Computed values

With DFT-HSE06, we obtain for Ba5Sn4O13 (I4/mmm) a computed band gap of 2.91 eV. Calculations on Ag3SbO4 (P2/c) with DFT-r2SCAN yield a volume of 13.9 Å³/atom. With r2SCANh, we obtain for TiWO5 (Pnma) a volume of 16.6 Å³/atom. Calculations on KIr4Al3As (P4/nmm) with r2SCAN+rVV10 yield a shear modulus of 52 GPa and a Young's modulus of 128 GPa.